The reaction W-O + H2O → W-OH + H-O of one molecule with one W-O bond in WO3 (amorphous) (single reaction site picked for a low TS: breaking bond 2.06 Å, first shell of attacked W 6 O, first shell of leaving O 2 W, angle at leaving atom 105°) was studied in PBE0-D3(BJ) on r2SCAN+rVV10 geometries (remark: a learned potential made the glass; its cells are open ones, with large voids; the molecule falls apart with no barrier), where its computed supercell band gap at Γ in the product state equals 4.72 eV. Within PBE0-D3(BJ) on r2SCAN+rVV10 geometries, the reaction Si-H + HCl → Si-Cl + H2 of one molecule with one Si-H bond in Si52N56H16 model of Si-rich a-SiN:H with 13% hydrogen content (at one 1.5 Å bond picked for a low transition state and for a low product, with the attacked Si bonded to 1 H, 2 N and 1 Si, and the leaving H to 1 Si) (remark: the glass is a bond-switching model) is found to have a computed Γ-point band gap of the cell before the molecule is introduced of 4.08 eV, a computed reactant-state energy gap of the cell at the Gamma point (molecule alongside) of 4.09 eV, a computed E_g (Γ point, TS) of 3.75 eV and a computed supercell band gap at Γ in the product state of 4.07 eV. Within PBE0-D3(BJ) on r2SCAN+rVV10 geometries, the reaction Ga-O + HCl → Ga-Cl + H-O of one molecule with one Ga-O bond in InGaZnO4 (amorphous) (one site chosen for a low-lying TS, bond length 1.87 Å, attacked Ga neighbors: 5 O, leaving O neighbors: 2 Ga + 1 Zn, angles to the bond: 115°, 123°) (remark: a learned potential made the glass; the molecule falls apart with no barrier; the attacked bond doesn't fully break) is found to have a computed supercell band gap at Γ in the product state of 3.39 eV. The reaction Si-O + HCl → Si-Cl + H-O of one molecule with one Si-O bond in Al2SiO5 (amorphous) (attack at Si 4-fold coordinated by O, leaving O linked to 1 Si and 1 Al with a 113° bond angle, one 1.61 Å bond chosen for low product energy) was studied in PBE0-D3(BJ) on r2SCAN+rVV10 geometries (remark: a learned potential made the glass), where its computed Γ-point band gap of the cell before the molecule is introduced equals 6.62 eV. The reaction La-O + NH3 → La-NH2 + H-O of one molecule with one La-O bond in La2O3 (amorphous) (one typical site: 2.36 Å bond, attacked La with 6 O neighbors, leaving O with 4 La neighbors, angles to the bond 100°, 120° and 133°) was studied in PBE0-D3(BJ) on r2SCAN+rVV10 geometries (remark: a learned potential made the glass; the attacked bond doesn't fully break; a higher saddle may lie on the way), where its computed E_g (Γ point, TS) equals 5.48 eV. The reaction Si-O + NH3 → Si-NH2 + H-O of one molecule with one Si-O bond in Hf2Si2O5N2 (amorphous) (one typical site, d(Si–O) = 1.65 Å, attacked Si bound to 2 O + 2 N, leaving O to 1 Si + 2 Hf, ∠(attacked–leaving–neighbor) = 85°, 133°) was studied in r2SCAN+rVV10 (remark: a learned potential made the glass; the highest of 2 saddles; a higher saddle may lie on the way), where its computed E_g (Γ point, TS) equals 3.74 eV. Within r2SCAN+rVV10, the reaction Si-O + HCl → Si-Cl + H-O of one molecule with one Si-O bond in B/P co-doped amorphous silica (3 B and 2 P per 14 Si, Si28B6P4O75 supercell) (single reaction site picked for a low TS: breaking bond 1.61 Å, first shell of attacked Si 4 O, first shell of leaving O 2 Si, angle at leaving atom 140°) (remark: the glass is a bond-switching model) is found to have a computed Γ-point band gap of the cell before the molecule is introduced of 5.61 eV and a computed reactant-state energy gap of the cell at the Gamma point (molecule alongside) of 5.71 eV. Within PBE0-D3(BJ) on r2SCAN+rVV10 geometries, the reaction Ge-Ge + H2O → Ge-OH + H-Ge of one molecule with one Ge-Ge bond in GeSe (amorphous) (selected typical bond: 2.5 Å, target Ge coordination: 2 Se and 2 Ge, leaving Ge coordination: 2 Se and 2 Ge, angles to the bond at the leaving atom: 92°, 99°, 144°) (remark: a learned potential made the glass) is found to have a computed Γ-point band gap of the cell before the molecule is introduced of 1.97 eV, a computed reactant-state energy gap of the cell at the Gamma point (molecule alongside) of 1.94 eV, a computed E_g (Γ point, TS) of 2.05 eV and a computed supercell band gap at Γ in the product state of 2.02 eV. The reaction Si-C + CH3OH → Si-OCH3 + H-C of one molecule with one Si-C bond in hydrogenated amorphous silicon carbide (SiC:H) with 42% H (modelled as Si40C44H60) (at one 1.89 Å bond picked as typical, with the attacked Si bonded to 4 C, and the leaving C to 2 H and 2 Si at angles of 105°, 107° and 115° to the bond) was studied in PBE0-D3(BJ) on r2SCAN+rVV10 geometries (remark: the glass is a bond-switching model), where its computed Γ-point band gap of the cell before the molecule is introduced equals 4.32 eV, its computed reactant-state energy gap of the cell at the Gamma point (molecule alongside) equals 4.32 eV and its computed supercell band gap at Γ in the product state equals 4.11 eV. The reaction Se-Se + HCl → Se-Cl + H-Se of one molecule with one Se-Se bond in amorphous As2Se3 (at one 2.35 Å bond picked as typical, with the attacked Se bonded to 1 Se and 1 As, and the leaving Se to 1 Se and 1 As at an angle of 103° to the bond) was studied in PBE0-D3(BJ) on r2SCAN+rVV10 geometries (remark: a learned potential made the glass), where its computed Γ-point band gap of the cell before the molecule is introduced equals 2.62 eV, its computed reactant-state energy gap of the cell at the Gamma point (molecule alongside) equals 2.56 eV, its computed E_g (Γ point, TS) equals 1.72 eV and its computed supercell band gap at Γ in the product state equals 2.57 eV. The reaction Si-O + NH3 → Si-NH2 + H-O of one molecule with one Si-O bond in densified SiO2 glass (at one Si–O–Si linkage of 138°, 1.63 Å breaking bond selected for a low-energy final state, target Si bonded to 4 O, leaving O to 2 Si) was studied in PBE0-D3(BJ) on r2SCAN+rVV10 geometries (remark: the glass is a bond-switching model), where its computed Γ-point band gap of the cell before the molecule is introduced equals 8.34 eV, its computed reactant-state energy gap of the cell at the Gamma point (molecule alongside) equals 7.63 eV, its computed E_g (Γ point, TS) equals 6.33 eV and its computed supercell band gap at Γ in the product state equals 7.81 eV. Within PBE0-D3(BJ) on r2SCAN+rVV10 geometries, the reaction Hf-O + H2O → Hf-OH + H-O of one molecule with one Hf-O bond in amorphous La2Hf2O7 (at one 2.27 Å bond picked as typical, with the attacked Hf bonded to 6 O, and the leaving O to 2 Hf and 2 La at angles of 90°, 97° and 171° to the bond) (remark: a learned potential made the glass; the molecule falls apart with no barrier) is found to have a computed supercell band gap at Γ in the product state of 6.22 eV. The reaction Zr-O + H2S → Zr-SH + H-O of one molecule with one Zr-O bond in ZrO2 (amorphous) (at one 2.23 Å bond chosen for a low-lying TS, where the attacked Zr has 6 O neighbors and the leaving O has 4 Zr, at 96°, 100° and 121° to the bond) was studied in PBE0-D3(BJ) on r2SCAN+rVV10 geometries (remark: a learned potential made the glass; the attacked bond doesn't fully break), where its computed E_g (Γ point, TS) equals 5.50 eV and its computed supercell band gap at Γ in the product state equals 5.43 eV. The reaction Mg-O + HCl → Mg-Cl + H-O of one molecule with one Mg-O bond in MgSiO3 (amorphous) (for cleavage of one typical Mg–O bond of length 2.1 Å, Mg center bound to 5 O, departing O bound to 1 Si and 3 Mg, angles at O of 89°, 94° and 141° to the bond) was studied in r2SCAN+rVV10 (remark: a learned potential made the glass; the molecule falls apart with no barrier), where its computed supercell band gap at Γ in the product state equals 3.96 eV. The reaction Ga-O + HCl → Ga-Cl + H-O of one molecule with one Ga-O bond in Ga2O3 (amorphous) (breaking one 1.84 Å bond, chosen for its low saddle-point energy, between an attacked Ga with 4 O ligands and a leaving O linking 3 Ga at 94° and 118° to the bond) was studied in r2SCAN+rVV10 (remark: a learned potential made the glass; the molecule splits at another bond first; the attacked bond doesn't fully break), where its computed supercell band gap at Γ in the product state equals 2.57 eV. The reaction Si-O + NH3 → Si-NH2 + H-O of one molecule with one Si-O bond in HfSiO4 (amorphous) (one representative bond, r = 1.59 Å, attacked atom Si (neighbors O ×4), leaving atom O (neighbors Si ×1, Hf ×1, bond angle 157°)) was studied in PBE0-D3(BJ) on r2SCAN+rVV10 geometries (remark: a learned potential made the glass), where its computed Γ-point band gap of the cell before the molecule is introduced equals 6.72 eV and its computed reactant-state energy gap of the cell at the Gamma point (molecule alongside) equals 6.84 eV.